DFT-r2SCAN run on ordered Hf0.5Zr0.5Pt (Amm2) finished: computed bandgap = 0.00 eV